{"formula": "aluminum (Al)", "sg": "Fm-3m, cubic", "case": "under a constant hydrostatic pressure of 4 GPa, in tension along [111], other stresses relaxed, stress and strain counted from the hydrostatic state", "xc": "r2SCAN", "remark": "past the first instability in r2SCAN", "transverse strain (along [1-10], at 17.5% tensile strain) [%]": -2.8, "transverse strain (along [1-10], at 20% tensile strain) [%]": -3.0, "transverse strain (along [1-10], at 22.5% tensile strain) [%]": -3.2, "transverse strain (along [1-10], at 25% tensile strain) [%]": -3.4, "transverse strain (along [1-10], at 27.5% tensile strain) [%]": -3.5, "transverse strain (along [1-10], at 30% tensile strain) [%]": -3.7}